Simulation summary

LiAuAl (space group P63/mmc) by r2SCAN meta-GGA => width of the spectral range with hyperbolic behavior 0.00 eV, C*_ab 10, lightness in CIE L*a*b* colour space 90, colour coordinate a* -3, b* 10, minimum plasma energy over polarizations 7.24 eV
LiCaCd (space group Cmcm) by r2SCAN meta-GGA => width of the spectral range with hyperbolic behavior 0.00 eV, C*_ab 5, lightness in CIE L*a*b* colour space 90, colour coordinate a* -2, b* 4, minimum plasma energy over polarizations 3.43 eV
LiZrPt2 (space group Fm-3m) by r2SCAN meta-GGA => width of the spectral range with hyperbolic behavior 0.00 eV, C*_ab 15, lightness in CIE L*a*b* colour space 74, colour coordinate a* 10, b* 10, minimum plasma energy over polarizations 7.20 eV
PdTeSe (space group P3m1) by r2SCAN+rVV10 => width of the spectral range with hyperbolic behavior 0.00 eV, C*_ab 2, lightness in CIE L*a*b* colour space 90, colour coordinate a* -1, b* 2, minimum plasma energy over polarizations 4.66 eV